Computed values

## reduced-density amorphous InGaZnO₄ (ρ = 4.75 g cm⁻³), O atom (neighbours Ga at 1.85 Å (which has 3 O), Ga at 1.90 Å (4 O), Zn at 2.07 Å (4 O); 3.34 Å from the defect) at an O vacancy holding one H (charge 0; as H on metal; the missing O was bonded to 2 In, 1 Ga and 1 Zn; nearest metals In at 1.9 Å, In at 2.5 Å, Zn at 2.6 Å, Ga at 2.9 Å and Zn at 3.4 Å)
HSE06 on r²SCAN geometries results
remark: not checked against measurements; a learned potential made the glass; it may ionize in a larger cell; this form is never the stable one in HSE06
isotropic ¹⁷O hyperfine coupling: -98.0 MHz
principal ¹⁷O hyperfine value (smallest in size): -88.0 MHz
principal ¹⁷O hyperfine value (middle in size): -89.0 MHz
principal ¹⁷O hyperfine value (largest in size): -118 MHz